| Crystal | Space group | Case | Functional | Remark | Binding energy E$_{b}$ between the vacancy and the F interstitial (zero-point vibrations omitted, positive if binding is favourable) [eV] | E$_{b}$(F–vacancy) for interstitial F (positive = bound, incl. r²SCAN ZPE) [eV] |
|---|---|---|---|---|---|---|
| CoAl | Pm$\bar{3}$m | V_Al–F complex, F coordinated by 4 Al and 1 Co, one Co displaced from its lattice site onto the Al sublattice | PBEsol on rescaled r²SCAN geometries | not checked against measurements; run without spin, though r2SCAN would give the crystal moments; run without spin, though it lies lower with spin | 2.73 | 2.77 |